Computed values

At the DFT-HSE06 level, O vacancy in MgCrO4 in Cmcm (site 8f at 0 0.25 0.04) (remark: further charges may be stable) shows a transition level above valence band (+1/0) of 2.19 eV and a transition level below conduction band (+1/0) of 1.60 eV.
According to r²SCAN with HSE06 band edges, a W-on-Te antisite defect in BaW2TeO9 in No. 4 has a transition level above valence band (+2/+1) of 3.41 eV, a transition level below conduction band (+2/+1) of 1.20 eV, a transition level above valence band (+1/0) of 3.70 eV, a transition level below conduction band (+1/0) of 0.91 eV, a transition level above valence band (0/-1) of 3.95 eV and a transition level below conduction band (0/-1) of 0.66 eV.